TaVC<sub>2</sub>(11-20) slab in R-3m, 9.2 Å slab; PET-MAD-S 1.6 (machine-learned potential); E<sub>surf</sub> 3.50 J/m^2
FeB-type HfSi in Pnma, (100) surface, 6.8 Å film; rVV10 (remark: doubtful: it includes the strain energy of another functional's geometry); E<sub>surf</sub> 2.56 J/m^2
B1 YSb(001) slab, 12.2 Å slab; PET-OMat-S (machine-learned potential); E<sub>surf</sub> 0.52 J/m^2
PaSO(110) slab in F-43m, 4.2 Å slab; MACE-MPA-0 (machine-learned potential); E<sub>surf</sub> -0.26 J/m^2
In<sub>2</sub>CS(11-20) slab in R3m, 3.8 Å slab; PET-OMAD-S (machine-learned potential); E<sub>surf</sub> 0.73 J/m^2
hexagonal CdSe(10-10) slab, 11.4 Å slab; MACE-MPA-0 (machine-learned potential); E<sub>surf</sub> 0.24 J/m^2
Zr<sub>3</sub>C<sub>2</sub>(0001) slab in R-3c, 10.7 Å slab; PET-OMAD-S (machine-learned potential); E<sub>surf</sub> 0.64 J/m^2
MgS in P63mc, (10-10) surface, 3.4 Å film; LDA; E<sub>surf</sub> 0.54 J/m^2
VHfO<sub>4</sub>(010) slab in Cmmm, 13.2 Å slab; PBEsol; E<sub>surf</sub> 0.62 J/m^2
ferroelectric NaNO<sub>2</sub>(110) slab, 12.1 Å slab; PBE; E<sub>surf</sub> 0.10 J/m^2
bcc In(001) slab, 11.2 Å slab; PET-OMat-S (machine-learned potential); E<sub>surf</sub> 0.40 J/m^2; vs measured: In (I4/mmm): mean surface energy = 0.674 J/m² (high temperature, near melting point)
CaB6 in Pm-3m, (110) surface, 5.9 Å film; r2SCAN; E<sub>surf</sub> 3.05 J/m^2
FeB-type TiSi in Pnma, (010) surface, 5.5 Å film; PBE; E<sub>surf</sub> 1.90 J/m^2
rock-salt TiN in Fm-3m, (110) surface, 8.9 Å film; PBEsol; E<sub>surf</sub> 2.95 J/m^2
hexagonal La2O2S in P-3m1, (10-11) surface, 9.3 Å film; LDA (remark: doubtful: it includes the strain energy of another functional's geometry); E<sub>surf</sub> 0.75 J/m^2
AlIn<sub>2</sub>As<sub>2</sub>Sb(11-20) slab in P3m1, 8.6 Å slab; PBEsol; E<sub>surf</sub> 0.47 J/m^2
Zn<sub>3</sub>S<sub>2</sub>Se(010) slab in Cc, 5.7 Å slab; PBE+D3 (remark: doubtful: it includes the strain energy of another functional's geometry); E<sub>surf</sub> 0.76 J/m^2
TaAlO<sub>4</sub>(010) slab in Pbcn, 11.3 Å slab; MACE-MPA-0 (machine-learned potential); E<sub>surf</sub> 1.02 J/m^2
ZnSiSb<sub>2</sub>(11-20) slab in R3m, 6.4 Å slab; PBEsol (remark: doubtful: it includes the strain energy of another functional's geometry); E<sub>surf</sub> 0.44 J/m^2
AlGa<sub>2</sub>Sb<sub>3</sub>(11-20) slab in P3m1, 6.5 Å slab; r2SCAN (remark: doubtful: it includes the strain energy of another functional's geometry); E<sub>surf</sub> 0.62 J/m^2
TiHfN(100) slab in Cmmm, 3.5 Å slab; MACE-MPA-0 (machine-learned potential); E<sub>surf</sub> 1.91 J/m^2
NiB(001) slab in Cmcm, 5.9 Å slab; PET-OMat-S (machine-learned potential); E<sub>surf</sub> 2.40 J/m^2
NbTiCN(010) slab in C2/m, 4.6 Å slab; r2SCAN; E<sub>surf</sub> 3.20 J/m^2
L10 NiFe in P4/mmm, (110) surface, 10.5 Å film; PET-OMat-S (machine-learned potential); E<sub>surf</sub> 2.48 J/m^2